Calculated properties

gaseous InCl(NMe2)2, name: chlorobis(dimethylamido)indium / G0W0@ωB97X-D3(BJ)//ωB97X-D3(BJ) (remark: not checked against measurements) / binding energy of occupied level 2 counted down from the HOMO, degenerate levels counted once 8.8 eV / binding energy of occupied level 3 counted down from the HOMO, degenerate levels counted once 10.9 eV / binding energy of occupied level 4 counted down from the HOMO, degenerate levels counted once 11.3 eV / binding energy of occupied level 5 counted down from the HOMO, degenerate levels counted once 11.4 eV / binding energy of occupied level 6 counted down from the HOMO, degenerate levels counted once 11.5 eV / binding energy of occupied level 7 counted down from the HOMO, degenerate levels counted once 13.2 eV
amorphous In-Ga mixed oxide with a molar In-to-Ga ratio of 1:2, O atom (of those within 4 Å) whose 1s level changes most at an O vacancy holding one H (charge +1) / HSE06 on r2SCAN geometries (remark: such values missed their lab check; a learned potential made the glass; some sites aren't minima in HSE06; some sites include a lasting rearrangement of the glass) / mean absolute nuclear quadrupole coupling constant C_Q of oxygen-17 across the 3 sites bonded to 2 indium and 2 gallium neighbours 2.44 MHz / mean absolute nuclear quadrupole coupling constant C_Q of oxygen-17 across the 11 sites bonded to 1 indium and 2 gallium neighbours 5.33 MHz
a-Nb2O5, reaction Nb-O + H2 → Nb-H + H-O of one molecule with one Nb-O bond, at one 1.86 Å bond picked as typical, with the attacked Nb bonded to 6 O, and the leaving O to 2 Nb at an angle of 145° to the bond, with the molecule beside it, before it reacts / r2SCAN+rVV10 (remark: a learned potential made the glass) / d(Nb–O) between the attacked and leaving atoms 1.86 Å / d(Nb–H) between the attacked atom and the attacking atom from the molecule 3.08 Å / r(attacking H···transferred H) 0.74 Å / internuclear distance r from the migrating H to the leaving-group O 2.76 Å
bond scission in Ni(CO)2* to give Ni(CO)* and CO* on Si-terminated NiSi2(111) with a pre-existing Ni adlayer of 15.6 atoms per nm², 1.15 nm² cell / optB88-vdW//rev-vdW-DF2 (remark: this method puts whole depositions too far uphill) / reaction energy E_rxn, non-interacting separate adsorbates 0.17 eV
aqueous [Co(CH2N5)2(OH)(H2O)]⁻ ion, tetrahedral, quartet, ligand bound by 2 ring N; ligand, in any protonation state: 5-aminotetrazolate / B3LYP-D4/C-PCM with 12 explicit outer waters / average distance between Co and the coordinating ring N of the ligand 2.024 Å / ⟨r(Co–OOH)⟩ 1.931 Å / Co–water bond distance (avg.) 2.028 Å / hydrogen-bond number NHB (donor: solute, acceptor: outer waters) 5 / number of HOH···solute hydrogen bonds from the outer waters 8
β-Si3N4 (0001) facet functionalized with NH2 at 6.0/nm² and NH at 6.0/nm², I atom (in I3Si; bonded to Si; one of 3 alike) of the adsorbed product of the step N-H* + SiI4 → N-SiI3* + HI, coverage 0.67 per nm² / HSE06 ΔSCF on r2SCAN+rVV10 geometries (remark: its lab check passed, but had no case like this; the product may have lower forms) / EB(I 3d5/2) (adsorbate-free surface E_vac = 0, calibrated to one experimental line) 624.61 eV
Ge(111) with a single hydrogen atom chemisorbed on each first-layer germanium atom, etch step (*Ge)GeBr3 + HF(g) + H2O(g) → *GeH + GeBr3F(g) + H2O(g) (HF breaking the last Ge-Ge back bond, with H2O as the proton's relay), 1.25 nm² cell / transition-state theory on HSE06-D3(BJ)//r2SCAN+rVV10 with a ωB97M-V cluster correction (remark: r2SCAN+rVV10 missed its lab check on barriers; a lower path may exist) / log10 of the forward rate constant (s⁻¹) at 25 °C, starting from the adsorbed reactant -35.7 / log10 of the forward rate constant (s⁻¹) at 250 °C, starting from the adsorbed reactant -15.5 / log10 of the forward rate constant (s⁻¹) at 600 °C, starting from the adsorbed reactant -4.7
AlH3(N(CH3)3) on Ru(0001) with 5.9 Cl nm⁻² preadsorbed, 1.02 nm² cell / r2SCAN+rVV10//rev-vdW-DF2 (remark: the same calculation in rev-vdW-DF2 missed its lab check on clean surfaces; it may split as it lands) / weakening of adsorption relative to the clean surface (positive if weaker) 0.79 eV
ZrAl3 (space group I4/mmm), D023 structure, in tension along [100], other stresses relaxed / r2SCAN meta-GGA (remark: not checked against measurements; in r2SCAN an instability sets in before the peak) / engineering strain at the peak of the tensile stress–strain curve 20 %
isolated Mn adatom at a close-packed step edge of Ag(100) / transition-state theory on r2SCAN+rVV10 (remark: this method missed its lab check on barriers) / ledge-diffusion hop rate per path along the step bottom at 25 °C 7e+06 s⁻¹ / ledge-diffusion hop rate per path along the step bottom at 100 °C 9.7e+07 s⁻¹ / ledge-diffusion hop rate per path along the step bottom at 250 °C 1.9e+09 s⁻¹ / ledge-diffusion hop rate per path along the step bottom at 400 °C 1e+10 s⁻¹
reaction Si3H8* → SiH3SiH2SiH2* + H* on Si-terminated MnP-type RhSi(011) (axes b < a < c) precovered with 4.4 PF3 per nm², 1.58 nm² cell / RPBE//rev-vdW-DF2 (remark: the saddle has no imaginary mode on a rigid slab; any barrier to entering the layer is left out) / TS energy vs. gas-phase reactant 0.97 eV
MgO (space group Fm-3m), Al on Mg's site next to Sc on Mg's site, charge +1, spin 1/2, about C2v symmetry, nucleus: Mg with 6 O at 2.08 to 2.35 Å, 2.99 Å from the atom with the most spin, mean of 2 alike / r2SCAN on HSE06 geometries / ²⁵Mg quadrupolar coupling constant CQ 5.90 MHz / spin density integrated over the atom's Voronoi cell 0.024 electrons
the aqueous cleavage of the Si-C bond of SiF3-C2H5 (a cluster model of a low-k film, as made or after a plasma) by OH⁻, 3 further explicit waters, etchant at 1 mol/L, an alternative to the lowest path found, associative path / ωB97M-V/SMD//B3LYP-D4 (remark: this method missed its lab check) / overall free-energy barrier ΔG‡ (25 °C, largest climb from the reactants or any earlier minimum) 146.7 kJ/mol
wurtzite GaN (space group P63mc), B on Ga's site next to Li on Ga's site, net spin 1 μB at charge +1 and 0 μB at charge 0, in a metastable form at charge 0 / DD-r2SCAN (remark: the same atoms are lower as another defect; such values missed their lab check) / vertical emission energy for recombination of a conduction band electron with the defect in charge state +1 0.71 eV / vertical optical transition energy for electron ionization at q = 0 3.18 eV / classical (Franck-Condon) emission energy for radiative hole capture at charge 0 0.51 eV / vertical valence-band-to-defect transition energy, initial charge +1 2.98 eV
3C-silicon carbide, Fe_Si, charge +2, 2 unpaired electrons / HSE06 hybrid DFT (remark: from a small supercell, whose images affect the defect strongly; one k-point may split these falsely by several percent) / minimum principal value of the onsite force-constant tensor Φii of the iron atom 18.9 eV/Å² / on-site force constant of Fe along the intermediate principal axis 18.9 eV/Å² / on-site spring constant k_max of iron in the direction of greatest stiffness 19.1 eV/Å²
amorphous ZrO2 film on amorphous SiO2, Zr atom (bonded to 7 O at 1.98 to 2.39 Å; 2.9 Å from the defect's centre; 0.9 Å into the amorphous ZrO2 from the interface) at an O vacancy (charge +1; spin moment 1 μB; 2.8 Å into the amorphous ZrO2 from the interface) in a stack / HSE06 ΔSCF (remark: atoms' shifts narrowly missed their lab check; one small model of the interface; the mean of any spin-split line; includes a wider rearrangement of the stack; atoms move off their sites) / Zr 3d chemical shift relative to the same atom in the absence of the defect -1.12 eV
gaseous Si(CH2tBu)Cl3, name: trichloro(neopentyl)silane / CCSD(T)//ωB97X-D3(BJ) / AEA 0.25 eV
amorphous In-Ga-Zn-O (In:Ga:Zn = 3:2:1), In atom (neighbours O at 2.14, 2.18, 2.20, 2.21, 2.27 and 2.27 Å; nearest metal Ga at 2.99 Å), defect-free, quenched sample 7 / r2SCAN ΔSCF (remark: not checked against measurements; a learned potential made the glass) / In 3d binding energy relative to the average for indium in the defect-free film -0.23 eV
reaction Hf(NH2)(Cp)* + H* → Hf(NH2)* + CpH* on Hf/N-terminated HfN(100) / harmonic transition-state theory on optB88-vdW//rev-vdW-DF2 (remark: the same calculation in rev-vdW-DF2 missed its lab check on barriers; close to its periodic image, so may depend on the cell's size; a lower minimum lies just before the saddle; only an estimate, as no saddle converged) / log10 of the forward rate constant in site⁻¹ s⁻¹ at 200 °C and unit coverages -9.9 / log10 of the forward rate constant in site⁻¹ s⁻¹ at 300 °C and unit coverages -6.0 / log10 of the forward rate constant in site⁻¹ s⁻¹ at 400 °C and unit coverages -3.3
bulk Ge (Fd-3m) containing Ti_Ge defects at a site fraction of 0.781% (3.4×10²⁰ cm⁻³), periodic array of neutral dopants, at the undoped r2SCAN lattice, no spin-orbit coupling, conduction band edge taken at L / LAK on r2SCAN geometries (remark: not checked against measurements) / mean energy of the Ti d level in the conduction band relative to the VBM 0.990 eV / energy above the valence band edge of the bottom of the conduction-band Ti d level 0.68 eV / Ti d-level top in the CB (relative to VBM) 1.46 eV / occupied fraction of the conduction-band titanium d level 0.0 % / Ti-projected weight of the Ti d resonance in the conduction band 63 %
bare Cu(111), C atom (bonded to N and 3 C; one of 2 alike) of intact adsorbed SiH2(NHtBu)2, coverage 0.67 per nm² / RPBE ΔSCF on r2SCAN+rVV10 geometries (remark: its lab check passed, but had no case like this; a charge-transfer final state, so the main line may lie higher) / C 1s binding energy (referenced to the Fermi level, calibrated to one measured line) 286.37 eV
one S adatom on a bare (010)-oriented NiSi surface (Pnma cell with its shortest axis along b) / transition-state theory on rev-vdW-DF2 with r2SCAN+rVV10's prefactor (remark: the same calculation in r2SCAN+rVV10 missed its lab check on barriers; probably depends on the cell's size; the thin slab distorts; the surface is metastable, as it has a lower form) / adatom hop rate per path along the easy diffusion direction at 25 °C 180 s⁻¹ / adatom hop rate per path along the easy diffusion direction at 100 °C 24000 s⁻¹ / adatom hop rate per path along the easy diffusion direction at 250 °C 6.2e+06 s⁻¹ / adatom hop rate per path along the easy diffusion direction at 400 °C 1.4e+08 s⁻¹
the reaction SiN(C(CH3)(NCH3))(CH3)* → Me-amd* + Si* on Co(0001), Me-amd: N,N'-dimethylacetamidinate / harmonic transition-state theory on rev-vdW-DF2 (remark: this method missed its lab check on barriers) / log₁₀ of the forward rate constant kf (s⁻¹) at 200 °C 10.3 / log₁₀ of the forward rate constant kf (s⁻¹) at 300 °C 10.7 / log₁₀ of the forward rate constant kf (s⁻¹) at 400 °C 10.9 / log10 of the reverse reaction rate per site in s⁻¹ at unit coverages and 300 °C 10.3
monoclinic HfO2 (space group P21/c), In on Hf's site next to S on O's site, charge +1, on the O site with 3 Hf at 2.04 to 2.14 Å, atom: O with 1 S at 1.71 Å, 2 Hf at 2.13 to 2.19 Å and 1 In at 2.47 Å, 1.7 Å from the defect / r2SCAN ΔSCF (remark: such values missed their lab check) / ΔEB(O 1s) relative to the same site in the perfect lattice 2.05 eV / O 1s core-level binding energy shift relative to the average over O sites in the perfect crystal 1.81 eV / O 1s initial-state CLS vs. the equivalent site in defect-free bulk 2.19 eV / final-state contribution to the O 1s core-level shift relative to the same site in the perfect crystal -0.14 eV